Simulation summary

- BaMn(CO3)F2 (No. 176): r2SCAN+U C–O nearest-neighbor distance 1.28 angstrom, Mn–F nearest-neighbor distance 2.05 angstrom, Ba–F nearest-neighbor distance 2.87 angstrom
- SmZn3P3 (No. 194): r²SCAN Zn–P nearest-neighbor distance 2.31 angstrom, Sm–P nearest-neighbor distance 2.89 angstrom